Calculated properties

| Crystal | Symmetry | System | Method | Remark | Result |
|---|---|---|---|---|---|
| amorphous In-Ga-Zn oxide (In:Ga:Zn = 10:1:1) | - | In atom (bonded to 5 O; 3.75 Å from the defect) at interstitial H (charge -1; as a hydroxyl; nearest metals In at 2.7 Å, In at 2.8 Å, Zn at 2.9 Å, In at 3.2 Å and In at 3.3 Å) | DFT (r2SCAN) | not checked against measurements; a learned potential made the glass; it may ionize in a larger cell; metals trap two of the electrons, and in HSE06 such forms are almost never as stable as charge +1; without the cell's charged background, about 0.2 eV higher per unit of positive charge; with the core hole its sign may differ | initial-state chemical shift of the In 1s binding energy from its mean in the defect-free film 0.39 eV; change in the atom's initial-state In 1s binding energy on introducing the defect 0.05 eV |
| the gas-phase dissociative ionization e⁻ + Ag(dmae) → Ag⁺ + dmae + 2 e⁻ | - | dmae: 2-dimethylaminoethoxo | CCSD(T)//ωB97X-D3(BJ) | not checked against measurements | E<sub>th</sub> (thermochemical, 0 K) 9.91 eV |
| rock-salt ZrN | Fm-3m | Rh on Zr's site | DFT-PBEsol | not checked against measurements | relaxation volume ΔV<sub>rel</sub> 2.1 Å3; slope of the defect formation energy versus biaxial strain in the (001) plane (tensile positive) -57 meV/%; dE_f/dε (uniaxial stress ∥ [100], tensile ε > 0) -24 meV/% |
| F⁻-mediated splitting of Si(OH)<sub>2</sub>F-OSi(OH)<sub>3</sub> (SiO<sub>2</sub> model cluster) at its Si–O bond under aqueous conditions | - | no extra explicit waters, [etchant] = 1 mol/L, by an associative mechanism | ωB97M-V/SMD//B3LYP-D4 | this method missed its lab check; with so few waters the separated reactants lie too high, so the etchant seems too reactive | complexation free energy at 25 °C (reactant complex minus separated reactants) -68.3 kJ/mol; Gibbs free energy of the first transition state (Si-F bond formation) relative to the separated reactants at 25 °C -58.6 kJ/mol; relative Gibbs energy of the intermediate adduct (25 °C, separated reactants taken as zero) -81.7 kJ/mol; ΔG<sub>TS2</sub> (Si-O breaking + H transfer, T = 25 °C, relative to the free reactants) -13.9 kJ/mol; relative Gibbs energy of the post-reaction complex (25 °C, separated reactants as zero) -49.4 kJ/mol |
| AlH<sub>2</sub>(Me-amd) on RhAl(110) terminated by both Al and Rh | - | Me-amd: N,N'-dimethylacetamidinate | detailed balance with unit sticking on RPBE//rev-vdW-DF2 | the same calculation in rev-vdW-DF2 missed its lab check on binding energies | log10(k<sub>des</sub>/s⁻¹) at 400 °C -1.4 |
| cubic gold | Fm-3m | S interstitial at the 60° 1/2⟨110⟩ dislocation, Burgers vector b = 1/2⟨110⟩, ξ = ⟨110⟩, glide on (111), linear defect density of 1 per 8.7 Å | DFT-PBEsol | - | distance between S and its closest neighboring atom at the core 2.40 angstrom; Löwdin atomic charge of S at the dislocation core -0.51 e; distance from the dislocation core center to the most stable site 2.6 angstrom; ΔV/V (Voronoi) of its most favorable site in the clean core 2.9 % |
| an extra Fe atom in hydrogenated amorphous silicon nitride (SiN:H) with 20% H | - | charge 0, mean over cells | DD-PBE0 on r2SCAN geometries | not checked against measurements; the glass is a bond-switching model; the glass settles at the lowest site, which raises the barrier; a lower path may be missing; the guest binds to a flaw of the glass in some cells | ΔE‡ for 10 Å migration from the lowest-energy site 2.84 eV |
| BCl<sub>3</sub> + CH<sub>3</sub>C(O)OH → BCl<sub>2</sub>OC(CH<sub>3</sub>)(O) + HCl (gas-phase protonolysis) | - | - | PW6B95-D3(BJ)//ωB97X-D3(BJ) | the same calculation in ωB97M-V missed its lab check on activation energies | enthalpy of activation at 298 K (singlet pathway, from separated reactants) -15.3 kJ/mol |